Calculated properties

compound & space group & system & functional & remark & result \\
\hline
VAu4 & C2/m, monoclinic & -1.6% (001) biaxial strain & PBEsol+DMFT & - & highest long-lived on-site d-electron moment in the paramagnetic (PM) phase 2.565 μB; largest instantaneous d-electron local moment 2.960 μB \\
SrAl2HfO6 & P-6m2, hexagonal & - & rMS-RPBEl & - & average DOS within approximately ±0.2 eV of the Fermi level 0.120 states/eV per atom \\
CoAl2SeO8 & Cmmm, orthorhombic & - & PBEsol+DMFT & - & highest long-lived on-site d-electron moment in the paramagnetic (PM) phase 0.936 μB; largest instantaneous d-electron local moment 1.502 μB \\
Co4AuSn5 & P4/mmm & - & DFT (r2SCAN) & - & net magnetic moment μ 0.39 Bohr magnetons per atom \\
orthorhombic ZnSiN2 & Pna21 & - & TM & doubtful: it includes the strain energy of another functional's geometry & heat of formation -0.86 eV/atom \\
As4Se2S3 & C2/c, monoclinic & - & HSEsol & - & calculated bandgap energy 1.30 eV \\
AlSb2GaN4 & I-4, tetragonal & - & DFT (r2SCAN) & - & cell volume per atom 14.4 Å³/atom \\
MoRuCoAl & Pmmm, orthorhombic & lattice parameters set to TaRuCoAl values & DFT-PBEsol & - & mean NN distance 2.597 angstrom; mean distance between the molybdenum site and the 8 closest atoms 2.608 angstrom \\
Li6AsSb & P-6m2, hexagonal & - & DFT (LDA) & - & conduction-band effective mass 0.27 mₑ \\
titanium dichloride & Fmm2, orthorhombic & -0.5% (010) biaxial strain & PBEsol+DMFT & - & highest long-lived on-site d-electron moment in the paramagnetic (PM) phase 0.000 μB; largest instantaneous d-electron local moment 1.545 μB \\
CoI2 & - & sheet & DFT (LDA) & - & net magnetic moment μ 0.33 Bohr magnetons per atom \\
TiSn3S7Se & R3m & +1% uniaxial strain along [0001] & DFT-PBEsol & - & cell volume per atom 22.8 Å³/atom \\
palmierite-type Ba3Nb2O8 & R-3m, rhombohedral & +1% biaxial strain parallel to (0001), zero out-of-plane strain & DFT-PBEsol & - & hole eff. mass (directional harmonic avg.) 1.685 mₑ; ΔE vs. the undeformed cell 1.046 meV atom⁻¹; average in-plane stress (tensile positive) 1.328 GPa \\
YbMn2Ga2 & I4/mmm & - & DFT-PBEsol & not the ground state & lowest ω_opt(Γ) (< 0 if imaginary) 88.69 1/cm \\
PbMg2Se3 & P21/m, monoclinic & - & DFT-PBEsol & - & hole eff. mass (directional harmonic avg.) 0.597 mₑ \\
PuAl & P4/mmm, tetragonal & - & WC & - & net magnetic moment μ 2.61 Bohr magnetons per atom \\
ZrVCu2Ga4 & P4mm & - & HSE12s & - & calculated bandgap energy 0.00 eV \\
Na4Y2ScInS8 & C2/m & +3% biaxial strain in the (100) plane, other dimensions held & rVV10 & - & calculated bandgap energy 1.05 eV \\
SbGaO2Se & P4mm, tetragonal & - & PBEsol+D3(BJ) & - & calculated smallest direct gap 1.632 eV \\
Co2Ga2Ge & P-3m1, trigonal & - & AM05 & - & average DOS within approximately ±0.2 eV of the Fermi level 0.655 states/eV per atom \\
MoAu2 & Immm & - & DFT (r2SCAN) & - & heat of formation 0.36 eV/atom \\
Co2NiAl5 & R-3m & at 1.5 GPa & MEAM (force field) & - & cell volume per atom 14.0 Å³/atom \\
C5H8O3 & C2/c, monoclinic & - & r²SCAN+D3(BJ) & - & hole eff. mass (directional harmonic avg.) 2.731 mₑ \\
SnS3 & P4/nmm, tetragonal & - & DFT-PBEsol & - & heat of formation 0.00 eV/atom \\